Simulation summary

Compound  Case  Theory  Remark  Bader charge on the attacked Si atom [e]  Bader effective charge of the departing N atom [e]  Bader charge on the S atom of the molecule [e]  Bader charge on the transferred H atom [e]
Si$_{40}$O$_{40}$N$_{18}$C$_{10}$H$_{14}$ model of amorphous SiOCN with 11 at.% hydrogen  reaction Si-N + H2S → Si-SH + H-N of one molecule with one Si-N bond, at one 1.74 Å bond picked for a low transition state, with the attacked Si bonded to 1 O, 1 N and 2 C, and the leaving N to 1 H and 2 Si at angles of 113° and 121° to the bond, in the product  r2SCAN+rVV10  the glass is a bond-switching model; the attacked bond doesn't fully break  2.87  -1.72  -0.59  0.48